[r2SCAN, against HSE06's band edges] Mo₄Lu₂O₁₅ (P2₁/c), Sᵢ center: donor ionisation energy (E_C − E_D) = 2.45 eV, acceptor level position above E_v = 3.80 eV, deepest defect transition level, from the nearer of the VBM and CBM = 2.32 eV
[r2SCAN, against HSE06's band edges] moissanite-6H (carborundum), Cu_Si center: donor ionisation energy (E_C − E_D) = 2.40 eV, deepest defect transition level, from the nearer of the VBM and CBM = 1.40 eV
[r2SCAN+rVV10, against HSE06's band edges] Mg3CdTe4 (P-43m), interstitial Ag: donor ionisation energy (E_C − E_D) = 0.15 eV, deepest defect transition level, from the nearer of the VBM and CBM = 0.15 eV
[r2SCAN, against HSE06's band edges] HgCd4S5 (R3m), Au on Hg's site: donor ionisation energy (E_C − E_D) = 1.14 eV, acceptor level position above E_v = 0.86 eV, deepest defect transition level, from the nearer of the VBM and CBM = 0.65 eV
[r2SCAN+rVV10, against HSE06's band edges] Cd₅Se₄S (P3m1), Bi_S center: donor ionisation energy (E_C − E_D) = 1.06 eV, acceptor level position above E_v = 1.03 eV, deepest defect transition level, from the nearer of the VBM and CBM = 0.54 eV, defect luminescence band maximum = 0.71 eV, defect capture barrier E_b (classical) = 0.40 eV
[r2SCAN, against HSE06's band edges] AlGa₇O₁₂ (P-1), Pᵢ center: donor ionisation energy (E_C − E_D) = 1.14 eV, acceptor level position above E_v = 3.24 eV, deepest defect transition level, from the nearer of the VBM and CBM = 2.07 eV
[r2SCAN, against HSE06's band edges] M-yttrium orthotantalate, Clᵢ center: donor ionisation energy (E_C − E_D) = 3.60 eV, acceptor level position above E_v = 2.12 eV, deepest defect transition level, from the nearer of the VBM and CBM = 2.12 eV
[r2SCAN, against HSE06's band edges] ZnCdSi₂P₄ (I-4), Mn_Si center: donor ionisation energy (E_C − E_D) = 1.64 eV, acceptor level position above E_v = 0.83 eV, deepest defect transition level, from the nearer of the VBM and CBM = 0.83 eV
[r2SCAN, against HSE06's band edges] TaAgCa₂O₆ (P2₁/m), Na_Ca center: donor ionisation energy (E_C − E_D) = 0.50 eV, deepest defect transition level, from the nearer of the VBM and CBM = 0.75 eV, dopant acceptor level above the VBM = 1.18 eV
[r2SCAN, against HSE06's band edges] YSc3O6 (Ia-3), Mn on Y's site: donor ionisation energy (E_C − E_D) = 2.82 eV, acceptor level position above E_v = 3.15 eV, deepest defect transition level, from the nearer of the VBM and CBM = 2.59 eV
[a hydrogen-like model (on r2SCAN's band mass)] In₄ZnP₄S (R3m), Mgᵢ center (remark: a hydrogen-like estimate): donor ionisation energy (E_C − E_D) = 0.01 eV, deepest defect transition level, from the nearer of the VBM and CBM = 0.04 eV
[r2SCAN, against HSE06's band edges] Si₂ON₂ (disilicon dinitride oxide) (Cmc2₁), Coᵢ center: donor ionisation energy (E_C − E_D) = 2.18 eV, acceptor level position above E_v = 4.47 eV, deepest defect transition level, from the nearer of the VBM and CBM = 2.18 eV
[r2SCAN+rVV10, against HSE06's band edges] As4S3 (Pnma), interstitial Mg (remark: relaxed again to a volume 9% larger than its try's): donor ionisation energy (E_C − E_D) = 1.69 eV, acceptor level position above E_v = 2.19 eV, deepest defect transition level, from the nearer of the VBM and CBM = 1.10 eV
[a hydrogen-like model (on r2SCAN+rVV10's band mass)] Bi₄As₂Se₃ (P-3m1), Cuᵢ center (remark: a hydrogen-like estimate): donor ionisation energy (E_C − E_D) = 0.00 eV, deepest defect transition level, from the nearer of the VBM and CBM = 0.00 eV
[r2SCAN, against HSE06's band edges] Bi3Ga5O12 (Ia-3d), interstitial Li: donor ionisation energy (E_C − E_D) = 0.85 eV, acceptor level position above E_v = 3.55 eV, deepest defect transition level, from the nearer of the VBM and CBM = 0.85 eV
[r2SCAN+rVV10, against HSE06's band edges] SbAs₃Te₆ (P2₁/m), Coᵢ center: donor ionisation energy (E_C − E_D) = 0.10 eV, acceptor level position above E_v = 0.56 eV, deepest defect transition level, from the nearer of the VBM and CBM = 0.12 eV